DFT results

CrFe₅Ni₆ in C2/m by HISS → average DOS within approximately ±0.4 eV of the Fermi level 0.303 states/eV per atom, spin polarization near the Fermi level -34.64 %, largest local spin magnetic moment μ_spin 3.343 Bohr magnetons
NiAg2Cu4 in I4mm by optPBE-vdW → average DOS within approximately ±0.4 eV of the Fermi level 0.445 states/eV per atom
9R-BaRuO3 in R-3m, N substituting for O (site 1 of 2), 1 in 18 by r²SCAN → average DOS within approximately ±0.4 eV of the Fermi level 0.493 states/eV per atom
Hf₃ZrZn₂In₅ in Pm by rVV10 → average DOS within approximately ±0.4 eV of the Fermi level 0.452 states/eV per atom
Y₄ScS₄ in I4/m by GGA-PBEsol → average DOS within approximately ±0.4 eV of the Fermi level 0.544 states/eV per atom
Y₃NbRu₄ in P4/mmm by HSEsol → average DOS within approximately ±0.4 eV of the Fermi level 0.334 states/eV per atom
Sc₂Ru₄GaAl in P4/mmm, neutral Ga-on-Al antisite, 32-atom cell by HSEsol → average DOS within approximately ±0.4 eV of the Fermi level 0.738 states/eV per atom
Ir₂RhCo₄Ni in P4/mmm, neutral Rh-on-Ir antisite (next to 8 Co and 4 Ni), 32-atom cell by GGA-PBEsol → average DOS within approximately ±0.4 eV of the Fermi level 1.566 states/eV per atom, spin polarization near the Fermi level -7.24 %, largest local spin magnetic moment μ_spin 1.141 Bohr magnetons